At the RPBE//rev-vdW-DF2 level, HCOOH* + O* -> HCOO* + OH* on Ru (10-15) (remark: not checked against measurements) shows a Δ<sub>r</sub>E for separately adsorbed species of -1.00 eV.
At the HSE06 on r2SCAN geometries level, bulk GaN (P63mc) in which zinc occupies 6.25% of the gallium positions (impurity density 2.7×10²¹ cm⁻³) (periodic dopants in the neutral charge state, lattice vectors of the r2SCAN-relaxed undoped host, spin-orbit effects omitted) (remark: not checked against measurements) shows a computed undoped host band gap of 3.199 eV.
According to DFT-r2SCAN, an O atom (bonded to 1 In, 1 Ga and 2 Zn; 3.32 Å from the defect) at an O vacancy (charge +2; the missing O was bonded to 2 In and 1 Zn; nearest metals In at 2.2 Å, Zn at 2.3 Å, In at 2.4 Å, Ga at 3.2 Å and In at 3.5 Å) in low-density amorphous InGaZnO<sub>4</sub> (4.75 g/cm³) (remark: not checked against measurements; a learned potential made the glass; includes a lasting rearrangement of the glass; without the cell's charged background, about 0.2 eV higher per unit of positive charge; with the core hole its sign may differ) has an initial-state O 1s core-level binding energy shift relative to the O average in the defect-free film of 0.81 eV and an initial-state O 1s core-level shift (CLS) from the same atom's binding energy in the pristine structure of 0.28 eV.
According to transition-state theory on r2SCAN+rVV10, pentakis(dimethylamido)tantalum adsorbed on amorphous Al2O3 with 7.2 OH per nm² (1.11 nm² cell) (remark: not checked against measurements; crowded by its periodic images; includes a rearrangement of the surface; one patch of a glass that a learned potential made; the slab has a lower form) has an Arrhenius parameter E<sub>a</sub> of molecular desorption at 250 °C of 1.52 eV, a log10(A<sub>des</sub> / s⁻¹) for molecular desorption at 250 °C of 22.2, a decadic logarithm of the molecular desorption rate constant in s⁻¹ at 150 °C of 4.0, a decadic logarithm of the molecular desorption rate constant in s⁻¹ at 250 °C of 7.5, a decadic logarithm of the molecular desorption rate constant in s⁻¹ at 350 °C of 9.9 and a decadic logarithm of the molecular desorption rate constant in s⁻¹ at 450 °C of 11.6.
At the ωB97X-D3(BJ) level, gaseous BCl2(NEt2) (name: dichloro(diethylamino)borane) shows a ZPVE of 4.044 eV.
According to harmonic transition-state theory on optB88-vdW//rev-vdW-DF2, the step in which surface-bound Al(N(CH<sub>3</sub>)<sub>2</sub>)2 and NiCl<sub>2</sub> react to leave Al(N(CH<sub>3</sub>)<sub>2</sub>)2Cl and NiCl bound to the (110) face of NiAl terminated by aluminum and nickel (remark: the same calculation in rev-vdW-DF2 missed its lab check on barriers; a lower minimum lies just before the saddle) has a common logarithm of the rate constant of the forward reaction in s⁻¹ per site, at 200 °C and unit coverages of 13.0, a common logarithm of the rate constant of the forward reaction in s⁻¹ per site, at 300 °C and unit coverages of 13.1 and a common logarithm of the rate constant of the forward reaction in s⁻¹ per site, at 400 °C and unit coverages of 13.1.
According to optB88-vdW//rev-vdW-DF2, the reaction MoO(NH3)Cl2* → MoO(NH3)Cl* + Cl* on Mo/N-terminated β-Mo2N(001) (remark: this method puts whole depositions too far uphill) has a Δ<sub>r</sub>E for separately adsorbed species of -0.32 eV.
At the r2SCAN+rVV10 level, the reaction N-H* + AlMe2(OiPr) → N-AlMe(OiPr)* + CH4 (first ligand exchange) on Si(100)-(2×1) fully terminated by H–Si–Si–NH<sub>2</sub> dimers, all oriented the same way along the row (1.18 nm² supercell) (remark: not checked against measurements) shows an energy change on reactant adsorption (adsorbed minus separated) of -1.61 eV, an overall reaction energy ΔE (isolated reactants → isolated products) of -1.41 eV, a reaction energy ΔE at the best site sampled, with reactants and products at infinite separation of -2.28 eV, an energy of the adsorbed products relative to the separated reactants, prior to desorption of -1.62 eV and a desorption energy of the gas-phase product of 0.22 eV.